formula & space group & case & functional & remark & vacuum work function [eV] \\
\hline
Hf$_2$PtAu & - & (001) surface slab, ≈13-Å-thick layer with the outermost Hf substituted by Ti, indices in the ordered crystal's lattice basis & PBEsol & - & 3.75 \\
(1 0 0) NbPt$_2$ surface & Immm & film thickness 7.0 Å & HSE06 & - & 4.61 \\
Y2CuGa & Fm-3m & (110) surface, 4.9 Å film & HSE06 & doubtful & 3.49 \\
(1 1 0) Y$_2$TeSe surface & P4mm & film thickness 11.6 Å & r2SCAN & - & 2.98 \\